## AgAsS in Pnma, #62
PET-OMAD-S (machine-learned potential) results
formation enthalpy: -0.05 eV per atom

## delafossite AgScO2
HSE results
formation enthalpy: -2.40 eV per atom

## Ca2Mg2TaNbN6 in P1, 2 + 2 superlattice
HSE results
formation enthalpy: -1.17 eV per atom

## Ba2AlGaSn2H2 in P3m1, #156, 1/1 superlattice
HSE results
formation enthalpy: -0.58 eV per atom

## Nb2Mo2C3 in R-3m, #166, 2/2 superlattice
r²SCAN results
formation enthalpy: -0.26 eV per atom

## Pd2Pb2SeS in Pc, #7, 2/2 superlattice
GGA-PBEsol results
formation enthalpy: -0.37 eV per atom

## LaYZn2As2O2 in P2_1/m, #11, 2/2 superlattice
r²SCAN results
formation enthalpy: -2.09 eV per atom

## Sc3BiSbTe in P2/c, 2 + 2 superlattice
vdW-DF3-opt1 results
remark: doubtful: it includes the strain energy of another functional's geometry
formation enthalpy: -1.00 eV per atom

## Hf2Zr2CN2 in I-4m2, #119, 1/1 superlattice
LAK results
remark: doubtful: it includes the strain energy of another functional's geometry
formation enthalpy: -1.30 eV per atom

## Zr4RhAg in Cmmm
GGA-PBEsol results
formation enthalpy: -0.33 eV per atom

## chalcopyrite CuBSe2
GGA-PBEsol results
formation enthalpy: -0.13 eV per atom

## Hf3Zr3MnInBi in P-6, #174, 1/1 superlattice
r²SCAN results
formation enthalpy: -0.17 eV per atom

## La2Y2Mg2AlGa in P4mm, 1 + 1 superlattice
revTPSS results
remark: doubtful: it includes the strain energy of another functional's geometry
formation enthalpy: -0.31 eV per atom

## Ba3STe2 in P-3m1
HSE results
formation enthalpy: -2.10 eV per atom

## Mg2CoCd3 in R-3m
HSE results
remark: doubtful: it includes the strain energy of another functional's geometry
formation enthalpy: -0.01 eV per atom

## chalcopyrite ZnSiSb2
r²SCAN results
formation enthalpy: -0.02 eV per atom

## Ti6NbMoCu4 in Pmmm, #47, 2/2 superlattice
r²SCAN results
remark: doubtful: it relaxed to a cell whose proportions differ from the given one's by over 8%
formation enthalpy: -0.07 eV per atom

## V2CGe MAX phase
GGA-PBEsol results
formation enthalpy: -0.59 eV per atom

## CaCdGa3 in I-4m2, #119
HSE results
remark: doubtful: it includes the strain energy of another functional's geometry
formation enthalpy: -0.35 eV per atom

## MgNbFeCo in P4/nmm, #129, 1/1 superlattice
HSE results
formation enthalpy: 0.32 eV per atom

## VMoB3 in Amm2, #38, 1/1 superlattice
AM05 results
remark: doubtful: it includes the strain energy of another functional's geometry
formation enthalpy: -0.68 eV per atom

## MgZnC in P4/nmm, #129, 1/1 superlattice
HSE results
formation enthalpy: 0.42 eV per atom

## Rb2K2AgAuP2 in C2, #5, 1/1 superlattice
HSE results
formation enthalpy: -0.42 eV per atom

## Ba2PtCuBiSb in P3m1, #156, 2/2 superlattice
PET-MAD-S 1.6 (machine-learned potential) results
formation enthalpy: -0.89 eV per atom

## TaTiW2 in P4/mmm, #123, 1/1 superlattice
r²SCAN+SOC results
formation enthalpy: 0.03 eV per atom

## Fe2CoPt in I4/mmm, #139
WC results
remark: doubtful: it includes the strain energy of another functional's geometry
formation enthalpy: -0.08 eV per atom

## Sc4RuCo in I422, #97
r²SCAN results
formation enthalpy: -0.32 eV per atom

## MoWB4 in R3m, #160, 1/1 superlattice
r²SCAN results
formation enthalpy: -0.39 eV per atom

## Li2TaNbO4 in P-3m1, #164, 2/2 superlattice
r²SCAN results
formation enthalpy: -2.65 eV per atom

## Mg4PdPtCu6 in R-3m, #166, 1/1 superlattice
vdW-DF2 results
remark: doubtful: it includes the strain energy of another functional's geometry
formation enthalpy: -0.31 eV per atom

## Nb5RuSiGe in Pmm2, #25, 1/1 superlattice
vdW-DF-cx results
remark: doubtful: it includes the strain energy of another functional's geometry
formation enthalpy: -0.45 eV per atom

## Sc2MnFeCoAl in P2_1/m, #11, 1/1 superlattice
r²SCAN results
remark: doubtful: it includes the strain energy of another functional's geometry
formation enthalpy: -0.25 eV per atom